Computed values

compound  space group  functional  reflectance (450 nm) [%]  reflectance (550 nm) [%]  reflectance (633 nm) [%]  reflectance (650 nm) [%]
BaMgAgGe2  I-4m2  r2SCAN  41  45  44  44
CaIr2Al3  Cmcm  r2SCAN  40  48  59  60
In2 Pd8 Se1  Immm, no. 71  r2SCAN  51  57  61  61
Al1 Ga2 Ti2  Cmc2₁, no. 36  r2SCAN  48  50  52  52